Calculated properties

Q: What does DFT-r2SCAN give for Sr8La in I4/mmm?
A: The states at the Fermi level per eV per atom of its element (Sr 4d) is 0.64, the states at the Fermi level per eV per atom of its element (La 5d) is 1.22 and the states at the Fermi level per eV per atom of its element (La 4f) is 0.044.

Task: estimate the DFT-r2SCAN result for orthorhombic MgMnB₄ in Pbam, #55.
Answer: states at the Fermi level per eV per atom of its element (Mn 3d) 0.45 and states at the Fermi level per eV per atom of its element (B 2p) 0.038

Q: What does DFT-r2SCAN give for TbAgPb in P63mc?
A: The states at the Fermi level per eV per atom of its element (Tb 5d) is 0.25, the states at the Fermi level per eV per atom of its element (Ag 4d) is 0.022, the states at the Fermi level per eV per atom of its element (Pb 6s) is 0.004 and the states at the Fermi level per eV per atom of its element (Pb 6p) is 0.076.

Task: estimate the r2SCAN+U result for monoclinic Pu₂HCl₃ in C2/m, #12.
Answer: states at the Fermi level per eV per atom of its element (Pu 6d) 0.26, states at the Fermi level per eV per atom of its element (Pu 5f) 1.81, states at the Fermi level per eV per atom of its element (H 1s) 0.007 and states at the Fermi level per eV per atom of its element (Cl 3p) 0.031